Simulation summary

According to rev-vdW-DF2//r2SCAN+rVV10, the etch step (*CH2)SiF2(CH3) + HF(g) + NH3(g) → *CH3 + NH3(g) + SiF3(CH3)(g) (HF breaking the last Si-C back bond, with NH3 as the proton's relay) on (101) surface of α-cristobalite SiO2 with a single-silanol density of 4.9 nm⁻² (cell area 1.63 nm²) (remark: not checked against measurements; a lower adsorbed state, with the proton already passed, may exist) has a total binding energy of the two coadsorbed reactants relative to the free molecules and surface (negative if bound) of -1.47 eV.